[rMS-RPBEl] Al2SSe2 in Imm2, (110) surface, 10.8 Å film (remark: doubtful: it includes the strain energy of another functional's geometry): surface formation energy = 0.35 J/m^2